When Mn/GaAs(110) (single adatom, bare surface) (no reaction with the surface) is calculated with rev-vdW-DF2 (remark: the same calculation in r2SCAN+rVV10 missed its lab check), the atomic binding energy to the surface, referenced to the atom in vacuum (positive if bound) is 2.15 eV.
We ran DFT (r2SCAN) on a Ga atom (bonded to 5 O; 3.52 Å from the defect) at an O vacancy with one H 3.0 Å away (charge -1; as H on metal; the missing O was bonded to 3 Ga; the metals nearest to the vacant site are Ga at 1.0 Å, Ga at 1.8 Å, Ga at 2.5 Å, Ga at 3.0 Å and Ga at 3.2 Å) in Ga2O3 in the amorphous state (remark: such values missed their lab check; a learned potential made the glass; metals trap two of the electrons; includes a lasting rearrangement of the glass) and found that its ⁷¹Ga C_Q is -22.3 MHz and its electric field gradient asymmetry parameter is 0.20.
When H2 adsorbed on a silicon-terminated NiSi2(111) slab precovered with 7.8 chlorine atoms per nm² (1.15 nm² of surface per periodic cell) is calculated with rev-vdW-DF2, the q_ads (Bader) is 0.00 e, the ΔWF on adsorption is 0.00 eV and the top harmonic vibrational frequency of the adsorbed species is 4291 1/cm.
When an O atom (bonded to 1 In, 1 Ga and 1 Zn; to 1 In, 1 Ga and 2 Zn without the defect; 2.67 Å from the defect) at an O vacancy holding one H (charge -1; as H on metal; the missing O was bonded to 1 In, 1 Ga and 2 Zn; nearest metals Zn at 1.6 Å, Zn at 1.8 Å, Ga at 2.2 Å, In at 2.3 Å and Zn at 2.6 Å) in amorphous indium gallium zinc oxide with an atomic ratio of In:Ga:Zn = 1:3:6 is calculated with HSE06 on r2SCAN geometries (remark: such values missed their lab check; a learned potential made the glass; it may ionize in a larger cell; metals trap two of the electrons, and in HSE06 such forms are almost never as stable as charge +1), the oxygen-17 quadrupolar coupling C_Q is -5.67 MHz.
When a Si atom (bonded to 2 O at 1.64 to 1.67 Å, 1 C at 1.94 Å and 1 Si at 2.50 Å; 1.4 Å from the defect's centre; 1.3 Å into the amorphous SiO2 from the interface at the C face (000-1) of 4H-SiC) at an O vacancy (charge 0; 1.7 Å into the amorphous SiO2 from the interface at the C face (000-1) of 4H-SiC) in a stack of 4H-SiC with SiO2 films on its polar faces (model 3) is calculated with HSE06 ΔSCF (remark: atoms' shifts narrowly missed their lab check; one small model of the interface; the frozen core made Si's shifts 12% too large in test molecules; includes this model's interface dipole), the Si 2p CLS vs. the mean BE inside defect-free 4H-SiC is 1.37 eV.
We ran r2SCAN on r2SCAN+rVV10 geometries on a C atom (in a molecule with no bond to the surface; bonded to 3 F and C; one of 2 alike) of intact adsorbed hexafluoroacetylacetone (enol) on a-Si3N4 surface at coverages of 4.3 nm⁻² for NH2 and 4.3 nm⁻² for NH (adsorbed at an areal density of 0.86/nm²) (remark: one small patch, and a learned potential made the glass; the surface is metastable, as it has a lower form; at best metastable, as a reacted form is lower; less sure, as electrons probably drifted into a level that the hole pulls down) and found that its Bader charge of C with the core hole (hole charge included) is 0.88 e and its adsorbate's uptake of Bader electrons in response to core ionisation (overstates the charge transfer) is 0.32.
We ran r2SCAN+rVV10 on P (space group Cmce) (black-phosphorus-type structure, axes a < c < b, in shear on (010) along [101], other stresses relaxed) and found that its min. P-P distance at max. stress (neighbors defined at zero strain) is 2.21 Å and its longest P–P bond length at peak stress (bonds as defined in the unstrained crystal) is 2.25 Å.
We ran RPBE//r2SCAN+rVV10 on a neutral N atom on C's site in diamond(110) covered with H (cell cross-section 1.07 nm² parallel to the surface) (remark: r2SCAN+rVV10 missed its lab check; a carrier lies partly on the slab's underside; its electronic state is in doubt; the deep dopant isn't neutral, so it depends on that reference) and found that its segregation energy from the fifth atomic layer to the top atomic layer (negative if favourable) is -0.43 eV, its energy change on moving the solute from the fifth to the second atomic layer (negative if favourable) is -0.09 eV, its total-energy difference E3 − E5 for segregation from the fifth to the third atomic layer is -0.04 eV, its 5th-to-4th-layer segregation energy (negative if favourable) is -0.01 eV and its segregation energy from the fifth atomic layer to the top atomic layer, with that site's H gone to the gas as ½ H2 (negative if favourable) is -2.55 eV.
We ran DLPNO-CCSD(T)/CBS//B3LYP-D4 plus ωB97M-V/SMD solvation on the solution-phase reaction HF + SiH3(OH) → SiH2F(OH) + H2 (solvent: water) (purely implicit solvation in pure water, undissociated molecules at 1 M) (remark: checked against only a few measurements; the continuum hydrates HF too weakly) and found that its reaction free energy at 25 °C is -117.4 kJ mol⁻¹.
When an O atom (bonded to 3 In and 1 Zn at 1.96 to 2.31 Å) in amorphous In-Zn-O with In:Zn = 1:5 (non-defective cell, melt-quench realization 3) is calculated with DFT (r2SCAN) (remark: such values missed their lab check; a learned potential made the glass), the oxygen-17 quadrupolar coupling C_Q is 1.79 MHz and the electric field gradient asymmetry parameter is 0.61.
When migration of the In interstitial in c-BN (path: the lowest for long-range travel, charge +1) is calculated with DFT (r2SCAN) (remark: not checked against measurements), the lowest principal value of the elastic dipole difference, saddle point minus orientation-averaged ground state (positive = expansive) is -22.4 eV, the middle eigenvalue of ΔP = P_saddle − ⟨P_ground state⟩, with ⟨ ⟩ the average over orientations (positive for lattice expansion) is 6.9 eV and the maximum eigenvalue of the elastic dipole difference P_saddle − ⟨Pgs⟩, with ⟨ ⟩ the average over orientations (positive = expansive) is 20.8 eV.
When the reaction O-H* + Sn(OMe)4 → O-Sn(OMe)3* + MeOH (first ligand exchange) on OH-covered bixbyite In2O3(111), bridging OH site density 3.4 per nm² (cell cross-section 1.78 nm² parallel to the surface) is calculated with r2SCAN+rVV10 (remark: the saddle may be that of another motion), the qB(reacting H, TS) is 0.62 e and the qB(reacting Sn, TS) is 2.53 e.
We ran rev-vdW-DF2 on the band of the bend of OH bonded to La and Si (the 2nd highest in wavenumber of 3 such; one mode per cell) at the reacting site before the step La-O-H* + Hf(NMe2)4 → La-O-Hf(NMe2)3* + HNMe2 (earlier: LaCp3 binds at O-H and loses Cp as CpH, then H2O replaces the grafted group's Cp with OH, releasing CpH (twice)) on (101)-oriented alpha-cristobalite SiO2 with 4.9 Q3 Si-OH surface sites per nm² (cell covering 1.6 square nanometres) (remark: not checked against measurements; other bonds also changed, which the equation doesn't show) and found that its IR band intensity per simulation cell (electric field along the surface normal) is 30 km/mol.
When an O atom (neighbours Zn at 1.95 Å (which has 3 O), Zn at 1.95 Å (4 O), In at 2.08 Å (5 O); 3.38 Å from the defect) at an O vacancy (charge 0; the missing O was bonded to 1 In, 1 Ga and 2 Zn; nearest metals In at 1.9 Å, Zn at 2.0 Å, Zn at 2.2 Å, Ga at 2.3 Å and Zn at 3.6 Å) in amorphous InGaZnO4 of low density (5.53 g/cm³) (1 eV broadening, energy scale calibrated to ZnO's measured peak) is calculated with LAK with a full core hole on r2SCAN geometries (remark: such values missed their lab check; a learned potential made the glass), the photon energy at which the O K-edge absorption cross section first reaches 0.25 Mb is 530.85 eV, the center of mass of the O K-edge XAS spectrum between 528 and 548 eV is 538.08 eV, the oxygen K-edge absorption peak energy (1st of 3 peaks) is 533.3 eV, the position of the 2nd of 3 oxygen K-edge absorption peaks is 537.4 eV and the O K-edge XANES peak position (peak 3 of 3) is 545.9 eV.
We ran r2SCAN+rVV10//rev-vdW-DF2 on SiH3SiHSiH3 on the Si-terminated CoSi2(111) surface with a precoverage of 3.4 EtCp per nm² (1.49 nm² of surface per periodic cell) (remark: the same calculation in rev-vdW-DF2 missed its lab check on clean surfaces; an adsorbate has partly split; a bond is so stretched that an adsorbate may be little more than its pieces; an adsorbed state may be short-lived; the layer has a lower arrangement that the search missed; the clean surface was searched harder than the layer; the clean surface's cell may differ in width) and found that its shift in adsorption energy vs. the clean surface (positive if weaker) is 2.32 eV.
We ran r2SCAN ΔSCF on a Ti atom (bonded to 4 N at 2.08 to 2.12 Å; 2.1 Å from the defect's centre; 2.1 Å into the electrode from the electrode's other outer plane) at an N vacancy (4.2 Å into the electrode from the electrode's outer plane) in a stack of sandwich of non-crystalline SiO2 between TiN(001) slabs (oxygen content raised by 1.7 atoms per nm²) (remark: atoms' shifts narrowly missed their lab check; one small model of the interface) and found that its Ti 2p3/2 core-electron binding energy (CEBE) from the Fermi level, with one-line calibration to experiment is 454.46 eV and its Ti 2p core-electron binding energy (CEBE) minus its mean inside the electrode without the defect is -0.64 eV.
We ran PBEsol on rescaled r2SCAN geometries on a freestanding (110) thin film (t = 1.83 nm) of TiAl (space group P4/mmm) (orientation relative to the four-atom cell axes, 13 atomic planes with aluminum as the outermost plane on each side) (remark: not checked against measurements) and found that its per-atom excess energy E_exc vs. bulk (0 K, extra atoms vs. Al metal) is 0.153 eV per atom and its excess energy per unit nominal surface area at 0 K with metallic aluminum as the reference for surplus atoms is 1.41 J/m2.
We ran hybrid DFT (HSE06) on a Sr-for-Hf substitution in ferroelectric orthorhombic HfO2 (charge -1, spin 1/2, about C1 symmetry, nucleus: Hf with 7 O at 2.02 to 2.24 Å, 2.08 Å from the atom with the most spin) (remark: this charge is never the stable one; the electron may be partly the host's own; the isotropic part lacks core polarization) and found that its smallest-magnitude principal value of the ¹⁷⁷Hf hyperfine tensor is -24.1 MHz, its ¹⁷⁷Hf A-tensor eigenvalue of intermediate magnitude is -25.7 MHz and its ¹⁷⁷Hf HFC principal value Aii (greatest in magnitude) is -27.3 MHz.
We ran DFT (r2SCAN) on an O atom (bonded to 1 In, 1 Ga and 2 Zn; 1.61 Å from the defect) at interstitial H (charge +1; as a hydroxyl; nearest metals Zn at 2.3 Å, Zn at 2.4 Å, Ga at 2.4 Å, Ga at 2.5 Å and In at 3.0 Å) in amorphous indium gallium zinc oxide with an atomic ratio of In:Ga:Zn = 2:3:1 (remark: such values missed their lab check; a learned potential made the glass) and found that its oxygen-17 quadrupolar coupling C_Q is 2.41 MHz and its electric field gradient asymmetry parameter is 0.39.
When gaseous NFBr (name: bromofluoronitrogen) is calculated with binary-encounter-Bethe (BEB) theory on G0W0 levels//ωB97X-D3(BJ) (remark: not checked against measurements), the electron collisional ionisation rate coefficient in a Maxwellian plasma with kT_e = 2 eV is 1e-16 m³/s, the electron collisional ionisation rate coefficient in a Maxwellian plasma with kT_e = 3 eV is 1e-15 m³/s, the electron collisional ionisation rate coefficient in a Maxwellian plasma with kT_e = 5 eV is 7.4e-15 m³/s and the electron collisional ionisation rate coefficient in a Maxwellian plasma with kT_e = 10 eV is 4.1e-14 m³/s.
When Ni(CH2CHCH2)2 adsorbate on delta-Ni2Si(100) indexed with b < a < c, Ni termination, precovered with I at 4.8 nm⁻² (1.05 nm² of surface per periodic cell) is calculated with optB88-vdW//rev-vdW-DF2 (remark: the same calculation in rev-vdW-DF2 missed its lab check on clean surfaces; close to its periodic image, so may depend on the cell's size), the energy of adsorption (negative = exothermic) is -1.21 eV.
When one In adatom on free-standing graphene with an isolated C vacancy at a biaxial tensile strain of 4% is calculated with RPBE on r2SCAN+rVV10 geometries (remark: not checked against measurements; assumes that the spin changes freely; leaving the opening costs more), the Eb for penetration through the sheet, from the landing site is 1.98 eV.
When ClF3 adsorbed on bare Ti(0001) (coverage 0.84 per nm², reacted: split into Cl (on Ti) and 3 × F (on Ti), 3 Cl-F bonds opened) is calculated with r2SCAN+rVV10 (remark: this method missed its lab check; the slab's magnetism is unchecked; the slab's magnetism is probably much exaggerated), the ΔE_ads, reactive, from the gas phase (exothermic < 0) is -18.81 eV.
We ran r2SCAN+rVV10 with HSE06 band edges on interstitial Cl in Mg3CdTe4 (space group P-43m) (an ordered alloy) (remark: a lower state may be missing; a further charge may be stable; the guest may have taken a host atom's site) and found that its q_max (stable charge states) is 1 e.
When NbN (space group Fm-3m) (sheared along [1-10] on (111), cell otherwise free to relax) is calculated with DFT (r2SCAN) (remark: this method missed its lab check; in r2SCAN the structure is unstable, or nearly so, even before it's strained; earlier instabilities weren't tested), the ideal shear strength τ_max (first peak of true stress vs. strain) is 12.1 GPa and the theoretical strength as a fraction of the shear modulus (τth/μ) is 0.090.
We ran hybrid DFT (HSE06) on Sn on Ga's site in Ga7AlAs8 (space group F-43m) (an ordered alloy, on the 4a site with 4 As neighbours at a mean 2.46 Å) and found that its nearest-neighbour Sn–As distance, charge state +1 is 2.58 Å and its displacement of Sn from the lattice site in charge state +1 is 0.02 Å.
We ran hybrid DFT (HSE06) on a defect pair of a N-for-O substitution and a N-for-O substitution in rutile GeO2 (charge -1, spin 1/2, about C1 symmetry, nucleus: O with 3 Ge at 1.86 to 2.00 Å, 2.68 Å from the atom with the most spin) and found that its oxygen-17 hyperfine interaction tensor eigenvalue closest to zero is -0.48 MHz, its ¹⁷O HFC principal value Aii (second largest in magnitude) is -0.73 MHz, its ¹⁷O principal hyperfine coupling constant (largest in magnitude) is -8.47 MHz and its core-polarization contribution to the ¹⁷O isotropic hyperfine coupling constant is 1.75 MHz.
When a Ga atom (neighbours O at 1.82, 1.83 and 1.85 Å; H at 1.71 Å; nearest metal Zn at 3.07 Å; 1.71 Å from the defect) at an O vacancy holding one H (charge +1; as H on metal; the missing O was bonded to 3 Ga; nearest metals Ga at 1.8 Å, Ga at 1.9 Å, Ga at 2.5 Å, Zn at 3.4 Å and Zn at 3.6 Å) in amorphous Ga-Zn oxide (Ga:Zn = 1:2) is calculated with DFT (r2SCAN) (remark: such values missed their lab check; a learned potential made the glass; includes a lasting rearrangement of the glass), the ⁷¹Ga C_Q is 22.9 MHz and the electric field gradient asymmetry parameter is 0.56.
When rock salt Al0.67Sc0.33N with Mg on 4.17% of the cation sites and Ti on 4.17% of the cation sites (stress-free, one quasi-random Al28Sc16Ti2Mg2N48 cell) is calculated with DFT-PBEsol (remark: the same calculation in r2SCAN+rVV10 missed its lab check), the ΔE relative to wurtzite is -7.7 meV per formula unit.
When an O atom (bonded to 2 In and 1 Ga at 1.87 to 2.02 Å) in amorphous indium gallium zinc oxide with an atomic ratio of In:Ga:Zn = 10:1:1 (non-defective cell, melt-quench realization 5) is calculated with DFT (r2SCAN) (remark: such values missed their lab check; a learned potential made the glass), the oxygen-17 quadrupolar coupling C_Q is 5.14 MHz and the electric field gradient asymmetry parameter is 0.39.
When a near-interface V_P-H defect in a pseudomorphic In0.5Ga0.5As/InP(001) heterostructure (InP side of interface 1, d = 2.3 Å) is calculated with DFT (r2SCAN) (remark: one site in one model; the same calculation in HSE06 missed its lab check), the (+2/0) charge transition level above the VBM of In0.5Ga0.5As is 0.02 eV.
When the reaction Ga* + 3 F* + 3 Hdmae(g) → Ga vacancy + Ga(dmae)3(g) + 3 HF(g) (dmae = 2-dimethylaminoethoxide) at a top Ga atom (originally bonded to 5 F) on GaF3(01-12) at its fivefold site (simulation cell with a 2.01 nm² cross-section parallel to the surface) is calculated with RPBE//r2SCAN+rVV10 (remark: r2SCAN+rVV10 missed its lab check on which materials etch), the net reaction energy per atom removed is 2.80 eV.